DFT results

[B1WC] CuSc₅S₈ (space group #216): computed energy gap = 2.11 eV
[HSE06] RuAsSe (space group #14): computed energy gap = 1.24 eV
[rSCAN] InZn₂Hf₃ (space group #123), -0.5% axial strain in the [001] direction: computed energy gap = 0.00 eV
[optB86b-vdW] ZrRu3C (space group Pm-3m): computed energy gap = 0.00 eV
[LDA (VWN)] KY2F7 (space group Cmmm): computed energy gap = 6.35 eV
[DD-RSH-CAM] orthorhombic barium silicide: computed energy gap = 1.41 eV; vs observed: band gap 1.3 eV
[DD-r²SCANH+SOC] Ga₃AlS₂Se₄ (space group #8): computed energy gap = 3.46 eV
[DD-RSH-CAM] C₂ClNO (space group #2): computed energy gap = 7.86 eV
[HSE06] CdSrOSe (space group #186), at the lattice parameters of BaCdOSe: computed energy gap = 2.27 eV
[HSE06] Ag₂Li₂SeTe (space group #187): computed energy gap = 0.48 eV
[HSE06] PbK₃Se₃ (space group #12): computed energy gap = 1.33 eV
[PBEsol] 9R perovskite barium metasilicate, biaxially strained by +2.4% in the (112̄0) plane, cell otherwise fixed: computed energy gap = 3.15 eV
[HSE06] BaCaS2 (space group R-3m): computed energy gap = 3.09 eV
[HSE06] Ru₃WSi₄ (space group #146): computed energy gap = 0.00 eV
[PBEsol] MoCoRh5Pb (space group Pmmm): computed energy gap = 0.00 eV
[PBE0] InGaAl2P4 (space group Cm), -4.5% biaxial strain in the (001) plane, other dimensions held: computed energy gap = 2.45 eV